BiCuW2O8 [P-1]
functional: r²SCAN
vibrational frequency with the highest IR intensity: 732 cm-1
band strength A of the most intense IR absorption: 3262 km/mol
sum of infrared (IR) band intensities: 14930 km/mol
highest polar LO phonon frequency: 889 cm-1

Mg2ScSbO6 [R3, No. 146]
functional: r²SCAN
vibrational frequency with the highest IR intensity: 429 cm-1
band strength A of the most intense IR absorption: 1668 km/mol
sum of infrared (IR) band intensities: 8121 km/mol
highest polar LO phonon frequency: 762 cm-1

Gd3AlO6 [Cmc21, No. 36]
functional: r²SCAN and HSE06
vibrational frequency with the highest IR intensity: 225 cm-1
band strength A of the most intense IR absorption: 854 km/mol
sum of infrared (IR) band intensities: 7767 km/mol
highest polar LO phonon frequency: 790 cm-1

SmScO3 [Pnma]
functional: r²SCAN
vibrational frequency with the highest IR intensity: 339 cm-1
band strength A of the most intense IR absorption: 745 km/mol
sum of infrared (IR) band intensities: 5259 km/mol
highest polar LO phonon frequency: 676 cm-1

CaAgScF6 [P42nm, No. 102]
functional: r²SCAN
vibrational frequency with the highest IR intensity: 432 cm-1
band strength A of the most intense IR absorption: 1349 km/mol
sum of infrared (IR) band intensities: 2946 km/mol
highest polar LO phonon frequency: 564 cm-1

KSmTe2 [R-3m, No. 166]
functional: r²SCAN+rVV10 and r²SCAN
vibrational frequency with the highest IR intensity: 114 cm-1
band strength A of the most intense IR absorption: 442 km/mol
sum of infrared (IR) band intensities: 697 km/mol
highest polar LO phonon frequency: 170 cm-1

Ca2TiWO6 [P21/c, No. 14]
functional: r²SCAN+U and HSE06
vibrational frequency with the highest IR intensity: 252 cm-1
band strength A of the most intense IR absorption: 1714 km/mol
sum of infrared (IR) band intensities: 15320 km/mol
highest polar LO phonon frequency: 689 cm-1

Ta2Ir2InSb [I-42d]
functional: r²SCAN
vibrational frequency with the highest IR intensity: 191 cm-1
band strength A of the most intense IR absorption: 613 km/mol
sum of infrared (IR) band intensities: 1905 km/mol
highest polar LO phonon frequency: 228 cm-1

antifluorite Li2Te [Fm-3m]
functional: r²SCAN
vibrational frequency with the highest IR intensity: 251 cm-1
band strength A of the most intense IR absorption: 915 km/mol
sum of infrared (IR) band intensities: 915 km/mol
highest polar LO phonon frequency: 334 cm-1

Au3SbS3 [R3c, No. 161]
functional: r²SCAN
vibrational frequency with the highest IR intensity: 315 cm-1
band strength A of the most intense IR absorption: 357 km/mol
sum of infrared (IR) band intensities: 886 km/mol
highest polar LO phonon frequency: 356 cm-1

CrGeMoO6 [P42nm, No. 102]
functional: r²SCAN+U and HSE06
vibrational frequency with the highest IR intensity: 449 cm-1
band strength A of the most intense IR absorption: 3209 km/mol
sum of infrared (IR) band intensities: 11497 km/mol
highest polar LO phonon frequency: 807 cm-1

SrCuScSe3 [Cmcm, No. 63]
functional: r²SCAN
vibrational frequency with the highest IR intensity: 155 cm-1
band strength A of the most intense IR absorption: 700 km/mol
sum of infrared (IR) band intensities: 2071 km/mol
highest polar LO phonon frequency: 270 cm-1

(H3O)2ZrF6 [C2/c, No. 15]
functional: r²SCAN+rVV10 and r²SCAN
vibrational frequency with the highest IR intensity: 2756 cm-1
band strength A of the most intense IR absorption: 5854 km/mol
sum of infrared (IR) band intensities: 20791 km/mol
highest polar LO phonon frequency: 3122 cm-1

Ag4Hg3Sn2Se9 [P1, No. 1]
functional: r²SCAN+rVV10 and r²SCAN
vibrational frequency with the highest IR intensity: 235 cm-1
band strength A of the most intense IR absorption: 170 km/mol
sum of infrared (IR) band intensities: 2190 km/mol
highest polar LO phonon frequency: 241 cm-1

Co3Al2Si3O12 [Ia-3d, No. 230]
functional: r²SCAN+U and HSE06
vibrational frequency with the highest IR intensity: 873 cm-1
band strength A of the most intense IR absorption: 3736 km/mol
sum of infrared (IR) band intensities: 14992 km/mol
highest polar LO phonon frequency: 1036 cm-1

Cs3Cr2Cl9 [P63/mmc]
functional: r²SCAN+U+rVV10 and HSE06
vibrational frequency with the highest IR intensity: 354 cm-1
band strength A of the most intense IR absorption: 651 km/mol
sum of infrared (IR) band intensities: 1467 km/mol
highest polar LO phonon frequency: 374 cm-1

As2TeSe2 [R3m, No. 160]
functional: r²SCAN+rVV10 and r²SCAN
vibrational frequency with the highest IR intensity: 33 cm-1
band strength A of the most intense IR absorption: 5079 km/mol
sum of infrared (IR) band intensities: 6182 km/mol
highest polar LO phonon frequency: 236 cm-1

KYO2 [R-3m, No. 166]
functional: r²SCAN
vibrational frequency with the highest IR intensity: 260 cm-1
band strength A of the most intense IR absorption: 2009 km/mol
sum of infrared (IR) band intensities: 2595 km/mol
highest polar LO phonon frequency: 543 cm-1

CdBeSe2 [Pna21]
functional: r²SCAN
vibrational frequency with the highest IR intensity: 420 cm-1
band strength A of the most intense IR absorption: 264 km/mol
sum of infrared (IR) band intensities: 1420 km/mol
highest polar LO phonon frequency: 517 cm-1

RbLaO2 [R-3m, No. 166]
functional: r²SCAN
vibrational frequency with the highest IR intensity: 193 cm-1
band strength A of the most intense IR absorption: 2178 km/mol
sum of infrared (IR) band intensities: 2770 km/mol
highest polar LO phonon frequency: 474 cm-1

Al2SbP [I-42d, No. 122]
functional: r²SCAN+rVV10 and r²SCAN
vibrational frequency with the highest IR intensity: 417 cm-1
band strength A of the most intense IR absorption: 681 km/mol
sum of infrared (IR) band intensities: 1614 km/mol
highest polar LO phonon frequency: 452 cm-1

potassium hexanitroruthenate(II) (K4Ru(NO2)6) [R-3, No. 148]
functional: r²SCAN
vibrational frequency with the highest IR intensity: 1343 cm-1
band strength A of the most intense IR absorption: 3713 km/mol
sum of infrared (IR) band intensities: 9636 km/mol
highest polar LO phonon frequency: 1389 cm-1

LaAlTe2 [Pm, No. 6]
functional: r²SCAN+rVV10 and r²SCAN
vibrational frequency with the highest IR intensity: 174 cm-1
band strength A of the most intense IR absorption: 297 km/mol
sum of infrared (IR) band intensities: 1096 km/mol
highest polar LO phonon frequency: 292 cm-1

ScAsO3 [R3m, No. 160]
functional: r²SCAN
vibrational frequency with the highest IR intensity: 566 cm-1
band strength A of the most intense IR absorption: 2344 km/mol
sum of infrared (IR) band intensities: 4440 km/mol
highest polar LO phonon frequency: 765 cm-1

MnRh2S4 [Fd-3m, No. 227]
functional: r²SCAN and HSE06
vibrational frequency with the highest IR intensity: 334 cm-1
band strength A of the most intense IR absorption: 310 km/mol
sum of infrared (IR) band intensities: 597 km/mol
highest polar LO phonon frequency: 346 cm-1

BaAg2SnSe3S [P1, No. 1]
functional: r²SCAN+rVV10 and r²SCAN
vibrational frequency with the highest IR intensity: 229 cm-1
band strength A of the most intense IR absorption: 298 km/mol
sum of infrared (IR) band intensities: 1336 km/mol
highest polar LO phonon frequency: 352 cm-1

Sc3AlO6 [R-3, No. 148]
functional: r²SCAN
vibrational frequency with the highest IR intensity: 401 cm-1
band strength A of the most intense IR absorption: 1986 km/mol
sum of infrared (IR) band intensities: 9856 km/mol
highest polar LO phonon frequency: 762 cm-1

Ag2AuGaF6 [C2/m, No. 12]
functional: r²SCAN
vibrational frequency with the highest IR intensity: 492 cm-1
band strength A of the most intense IR absorption: 571 km/mol
sum of infrared (IR) band intensities: 2016 km/mol
highest polar LO phonon frequency: 566 cm-1

Ba4Mn3HfO12 [R-3m, No. 166]
functional: r²SCAN+U and HSE06
vibrational frequency with the highest IR intensity: 552 cm-1
band strength A of the most intense IR absorption: 4188 km/mol
sum of infrared (IR) band intensities: 21304 km/mol
highest polar LO phonon frequency: 745 cm-1

USb2O6 [C2/m]
functional: r²SCAN+rVV10 and r²SCAN
vibrational frequency with the highest IR intensity: 238 cm-1
band strength A of the most intense IR absorption: 2155 km/mol
sum of infrared (IR) band intensities: 9156 km/mol
highest polar LO phonon frequency: 901 cm-1

BaMg2Ga2N4 [Cm, No. 8]
functional: r²SCAN
vibrational frequency with the highest IR intensity: 459 cm-1
band strength A of the most intense IR absorption: 1430 km/mol
sum of infrared (IR) band intensities: 8838 km/mol
highest polar LO phonon frequency: 696 cm-1

Ca2AlTiSi2O9F [P1, No. 1]
functional: r²SCAN
vibrational frequency with the highest IR intensity: 823 cm-1
band strength A of the most intense IR absorption: 1835 km/mol
sum of infrared (IR) band intensities: 13877 km/mol
highest polar LO phonon frequency: 1029 cm-1